| Compound | Space group | Method | Remark | E$_f$ [eV per atom] | expt. |
|---|---|---|---|---|---|
| Cd$_3$ZnS$_2$Se$_2$ | No. 38 | r2SCAN | doubtful: it includes the strain energy of another functional's geometry | -0.66 | - |
| Cd4S3Se | Pmn21 | vdW-DF2 | doubtful: it includes the strain energy of another functional's geometry | -0.68 | - |
| HfInSe$_2$ | No. 160 | MS0 | doubtful: it includes the strain energy of another functional's geometry | -0.90 | - |
| BiGaSe$_3$ | No. 11 | SOGGA | doubtful: it includes the strain energy of another functional's geometry | -0.36 | - |
| Ti8C3P2N3 | P-3m1 | SOGGA | - | -1.38 | - |
| Rh$_8$Sn | No. 139 | PBEsol | - | -0.07 | - |
| Lu2PdCu | Pmc21 | rMS-RPBEl | doubtful: it includes the strain energy of another functional's geometry | -0.61 | - |
| Ca$_4$TeSF$_4$ | No. 65 | r2SCAN | - | -3.34 | - |
| Hf$_4$Zr$_2$MnZn$_5$ | No. 8 | r2SCAN+rVV10 | doubtful: it includes the strain energy of another functional's geometry | -0.24 | - |
| MoWVReTe$_8$ | No. 8 | rev-vdW-DF2 | - | -0.16 | - |
| FePd$_3$Cu | No. 63 | r2SCAN | - | -0.17 | - |
| YScC$_3$N$_6$ | No. 8 | PBEsol | - | -0.81 | - |
| In8Sn | I4/mmm | PET-OMAD-S (machine-learned potential) | doubtful: it relaxed to a cell whose proportions differ from the given one's by over 8% | 0.00 | - |
| GaScAlN$_2$P | No. 8 | PBEsol | - | -0.85 | - |
| MgHg$_4$Se$_2$S$_2$Te | No. 5 | PBEsol | - | -0.40 | - |
| PBr$_5$ | No. 57 | MS0 | doubtful: it includes the strain energy of another functional's geometry | -0.41 | formation enthalpy = -64.5 kcal/mol (relative to white phosphorus) |